Formula, Functional, Remark, Result
gas-phase reaction ZnCl(NEt2) → ZnHCl + EtN=CHMe, r2SCAN-D4//PBE0-D3(BJ), not checked against measurements, single-step barrier height in enthalpy at 298 K 165.2 kJ/mol
gas-phase reaction SiBr(CH3)3 → Si(CH2)(CH3)2 + HBr, PBE0-D3(BJ), the same calculation in ωB97M-V missed its lab check on main-group barriers; the saddle lies below the separated products, activation enthalpy of an individual reaction step at 298 K 288.4 kJ/mol; activation entropy at 298 K and 1 bar (one step) 19 J/(mol K)
bimolecular gas-phase addition step HCl + MoO₂Br₂ → MoO(OH)Br₂Cl, PBE0-D3(BJ)//ωB97X-D3(BJ), "not checked against measurements; part of the path wasn't followed, so the barrier may be higher", enthalpy barrier at 298 K with respect to the free reactants on the singlet potential energy surface 49.9 kJ/mol
gas-phase reaction Al(EtCp)I2 → AlHI2 + cyclo[C(CHCH3)CHCHCHCH], r2SCAN-D4//PBE0-D3(BJ), "the same calculation in ωB97M-V missed its lab check on main-group barriers; the saddle lies below the separated products; a bond opens before this saddle, over an unknown barrier", activation enthalpy of an individual reaction step at 298 K 163.6 kJ/mol
gas-phase reaction SiH2Cl2 + HF → SiHFCl2 + H2, CCSD(T)//PBE0-D3(BJ), not checked against measurements; the barrier from the reactants' complex may be much higher, "enthalpy of activation at 298 K (one step, relative to separated reactants) 135.7 kJ/mol"
bimolecular gas-phase addition step CH₃OH + WOCl₄ → W(CH₃O)(OH)Cl₄, PBE0-D3(BJ)//ωB97X-D3(BJ) (ωB97X-V for some structures), not checked against measurements, enthalpy barrier at 298 K with respect to the free reactants on the singlet potential energy surface 55.2 kJ/mol
gas-phase reaction As(NiPr2)3 → As(NHiPr)(NiPr2)2 + propene, ωB97M-V//PBE0-D3(BJ), not checked against measurements, single-step barrier height in enthalpy at 298 K 265.8 kJ/mol; Gibbs activation energy of the one-step reaction at 298 K and 1 bar 264 kJ/mol; Gibbs activation energy of the one-step reaction at 500 K and 1 bar 263 kJ/mol; Gibbs activation energy of the one-step reaction at 700 K and 1 bar 261 kJ/mol
metathesis reaction TiF₄ + Si₂H₆ → TiHF₃ + SiH₃SiH₂F in the gas phase, PBE0-D3(BJ)//ωB97X-D3(BJ), not checked against measurements, enthalpy barrier at 298 K with respect to the free reactants on the singlet potential energy surface 104.9 kJ/mol